First-principles data

r²SCAN run on Sr2PtCuP2 in P-6m2 finished: mean Bader basin volume (Sr) = 18.3 Å³, mean Bader basin volume (Pt) = 25.5 Å³, mean Bader basin volume (Cu) = 17.4 Å³, mean Bader basin volume (P) = 24.5 Å³
r²SCAN+rVV10 run on AuTeCl7 in P-1 finished: mean Bader basin volume (Au) = 19.9 Å³, mean Bader basin volume (Te) = 18.4 Å³, mean Bader basin volume (Cl) = 29.7 Å³
r²SCAN run on calcium nickel copper silicide Ca2Ni3CuSi4 in P-4m2 finished: mean Bader basin volume (Ca) = 12.4 Å³, mean Bader basin volume (Ni) = 15.6 Å³, mean Bader basin volume (Cu) = 14.5 Å³, mean Bader basin volume (Si) = 16.4 Å³
r²SCAN+rVV10 run on C10H12MnN2O8S2 in P21/c finished: mean Bader basin volume (N) = 14.4 Å³, mean Bader basin volume (H) = 4.4 Å³, mean Bader basin volume (Mn) = 10.2 Å³, mean Bader basin volume (C) = 10.2 Å³, mean Bader basin volume (O) = 17.0 Å³, mean Bader basin volume (S) = 5.1 Å³
r²SCAN run on barium copper sulfide BaCuS2 in P4/nmm finished: mean Bader basin volume (Ba) = 25.7 Å³, mean Bader basin volume (Cu) = 11.8 Å³, mean Bader basin volume (S) = 26.6 Å³
r²SCAN run on Sr3Zn9Ga2 intermetallic in Immm finished: mean Bader basin volume (Sr) = 18.7 Å³, mean Bader basin volume (Zn) = 20.3 Å³, mean Bader basin volume (Ga) = 21.2 Å³
r²SCAN+rVV10 run on Ba2Cu2SbP in P-6m2 finished: mean Bader basin volume (Ba) = 26.9 Å³, mean Bader basin volume (Cu) = 19.0 Å³, mean Bader basin volume (Sb) = 34.7 Å³, mean Bader basin volume (P) = 29.2 Å³
r²SCAN run on ordered In1.5Al0.5F3 in Fm-3m finished: mean Bader basin volume (In) = 26.6 Å³, mean Bader basin volume (Al) = 3.0 Å³, mean Bader basin volume (F) = 14.4 Å³
r²SCAN run on ZrSiAs2 in Pm finished: mean Bader basin volume (Zr) = 13.9 Å³, mean Bader basin volume (Si) = 14.4 Å³, mean Bader basin volume (As) = 23.2 Å³
r²SCAN+rVV10 run on NpSbTe4 in C2/m finished: mean Bader basin volume (Np) = 22.1 Å³, mean Bader basin volume (Sb) = 24.7 Å³, mean Bader basin volume (Te) = 40.7 Å³
r²SCAN+U run on barium dysprosium iron oxide BaDyFe4O7 in P21 finished: mean Bader basin volume (Ba) = 24.2 Å³, mean Bader basin volume (Dy) = 13.6 Å³, mean Bader basin volume (Fe) = 10.9 Å³, mean Bader basin volume (O) = 14.2 Å³
r²SCAN run on iridium indium boride Ir2In2B in Immm finished: mean Bader basin volume (Ir) = 19.6 Å³, mean Bader basin volume (In) = 16.4 Å³, mean Bader basin volume (B) = 7.7 Å³
r²SCAN run on lanthanum nickel palladium carbide La2NiPdC in P4/mmm finished: mean Bader basin volume (La) = 21.9 Å³, mean Bader basin volume (Ni) = 17.0 Å³, mean Bader basin volume (Pd) = 28.5 Å³, mean Bader basin volume (C) = 13.2 Å³
r²SCAN run on AcCoH6 in R-3m finished: mean Bader basin volume (Ac) = 22.6 Å³, mean Bader basin volume (Co) = 11.0 Å³, mean Bader basin volume (H) = 6.8 Å³
r²SCAN run on Zr4InC2P in P-6m2 finished: mean Bader basin volume (Zr) = 13.6 Å³, mean Bader basin volume (In) = 30.0 Å³, mean Bader basin volume (C) = 15.4 Å³, mean Bader basin volume (P) = 21.9 Å³
r²SCAN run on Y6InGa2 in Immm finished: mean Bader basin volume (Y) = 22.8 Å³, mean Bader basin volume (In) = 47.7 Å³, mean Bader basin volume (Ga) = 32.7 Å³
r²SCAN+rVV10 run on Ag2PoBr8 in C2/m finished: mean Bader basin volume (Ag) = 20.7 Å³, mean Bader basin volume (Po) = 20.7 Å³, mean Bader basin volume (Br) = 36.6 Å³
r²SCAN run on V12CoAl3 intermetallic in Pmmm finished: mean Bader basin volume (V) = 12.7 Å³, mean Bader basin volume (Co) = 16.3 Å³, mean Bader basin volume (Al) = 14.4 Å³
r²SCAN+rVV10 run on C18H16Cl2N4O2S2 in P-1 finished: mean Bader basin volume (C) = 9.3 Å³, mean Bader basin volume (H) = 5.1 Å³, mean Bader basin volume (O) = 16.6 Å³, mean Bader basin volume (N) = 13.4 Å³, mean Bader basin volume (S) = 29.2 Å³, mean Bader basin volume (Cl) = 29.6 Å³
r²SCAN run on CaAu4Zn2 intermetallic in I4/mmm finished: mean Bader basin volume (Ca) = 12.8 Å³, mean Bader basin volume (Au) = 22.4 Å³, mean Bader basin volume (Zn) = 12.7 Å³
r²SCAN+U run on Mn3ClF5 in Cmmm finished: mean Bader basin volume (Mn) = 10.5 Å³, mean Bader basin volume (Cl) = 25.3 Å³, mean Bader basin volume (F) = 14.5 Å³
r²SCAN run on SrCuAl intermetallic in C2/m finished: mean Bader basin volume (Sr) = 21.4 Å³, mean Bader basin volume (Cu) = 26.4 Å³, mean Bader basin volume (Al) = 25.3 Å³
r²SCAN+rVV10 run on sodium strontium mercury bromide Na2SrHgBr6 in R3 finished: mean Bader basin volume (Na) = 9.5 Å³, mean Bader basin volume (Sr) = 19.7 Å³, mean Bader basin volume (Hg) = 21.6 Å³, mean Bader basin volume (Br) = 40.8 Å³
r²SCAN run on BaCuB2O5 in C2 finished: mean Bader basin volume (Ba) = 23.8 Å³, mean Bader basin volume (Cu) = 12.6 Å³, mean Bader basin volume (B) = 1.7 Å³, mean Bader basin volume (O) = 15.7 Å³